Simulation summary

formula & space group & case & method & remark & substitution energy [eV] \\
\hline
Mg₂ZnO₃ & P-3m1 & lithium incorporated on the magnesium sublattice, +1.2% biaxial strain in the (0001) plane (cubic {111}), 1 in 8 substituted & DFT-LDA & - & 3.26 \\
PaSO & F-43m & arsenic incorporated on the sulfur sublattice, substitution level 1/8 & r²SCAN & - & 2.09 \\
Pt₂TiAl₆ & C2/m & zinc incorporated on the aluminum sublattice (4-fold site), substitution level 1/24 & GGA-PBE & - & 0.75 \\
NiAs-type MnSe & P63/mmc & Co substituting for Mn, 1 in 18 & GGA-PBE & - & 1.10 \\
TiTaAl₂ & Pmmm & hafnium incorporated on the tantalum sublattice, substitution level 1/8 & GGA-PBEsol & - & -0.15 \\
WC-type niobium mononitride & P-6m2 & vanadium incorporated on the niobium sublattice, substitution level 1/18 & SevenNet-0 (machine-learned potential) & - & 0.64 \\
Co₃Ni₂Si₁₀ & P-1 & manganese incorporated on the nickel sublattice, substitution level 1/4 & r²SCAN & doubtful & 1.77 \\
ordered InTe₀.₂₅Se₀.₅S₀.₂₅ & P3m1 & zinc incorporated on the indium sublattice (site 2 of 4), substitution level 1/16 & PBE+D3(BJ) & - & 0.54 \\
Ti₃TaSi₈ & C222 & manganese incorporated on the titanium sublattice (site 2 of 2), substitution level 1/6 & PET-OMat-S (machine-learned potential) & - & 1.02 \\
ordered MgSn₀.₅Si₀.₅O₃ & R3 & aluminum incorporated on the silicon sublattice, substitution level 1/4 & r²SCAN & - & 1.76 \\
ordered Hf₁.₅Zr₀.₅MoN₃ & R3 & lead incorporated on the zirconium sublattice, substitution level 1/4 & GGA-PBEsol & - & 5.66 \\
cubic Ag2O & Pn-3m & N substituting for O, 1 in 8 & SevenNet-0 (machine-learned potential) & - & 2.76 \\
Ga3AlP4 & Amm2 & Ge substituting for P (next to 4 Ga), 1 in 16 & PET-OMAD-S (machine-learned potential) & - & 1.47 \\
GaS (gallium monosulfide) & - & iron incorporated on the gallium sublattice in a sheet, substitution level 1/18 & SevenNet-l3i5 (machine-learned potential) & - & 1.44 \\
2H-SnS2 & P-3m1 & I substituting for S, under +1.6% of biaxial strain in the (0001) plane, 1 in 18 & PBE+D3(BJ) & - & 0.44 \\
Ta3Sb & Pm-3n & Si substituting for Sb, 1 in 8 & GGA-PBE & - & -0.62 \\
La3YO6 & P3m1 & F substituting for O (site 3 of 6), 1 in 18 & WC & doubtful: it includes the strain energy of another functional's geometry & 0.85 \\
Cd2GaTaP4 & Pmm2 & Ge substituting for P (next to 2 Cd and 2 Ta), 1 in 16 & GGA-PBE & doubtful: it includes the strain energy of another functional's geometry & 1.81 \\
TiCrN₂ & P4/mmm & iron incorporated on the chromium sublattice, substitution level 1/8 & r²SCAN & - & 0.99 \\
YScGaN₃ & P3m1 & lead incorporated on the scandium sublattice, substitution level 1/4 & GGA-PBEsol & - & 6.94 \\
Ti6BSn2 & P-62m & Ga substituting for Sn, 1 in 6 & SevenNet-l3i5 (machine-learned potential) & - & -0.07 \\
ordered LiZnAs₀.₂₅P₀.₇₅ & P-43m & silver incorporated on the zinc sublattice, substitution level 1/8 & PET-MAD-S 1.6 (machine-learned potential) & - & 1.13 \\
ordered Ga₀.₈₇₅Al₀.₁₂₅As & Pm & tellurium incorporated on the arsenic sublattice (site 1 of 6), substitution level 1/16 & MACE-MPA-0 (machine-learned potential) & - & 0.14 \\
ordered GaSe₀.₂₅S₀.₇₅ & P3m1 & iodine incorporated on the selenium sublattice, -2.4% (0001) epitaxial strain, dopant fraction 1/4 & PET-OMat-S+D3(BJ) (machine-learned potential) & - & 0.78 \\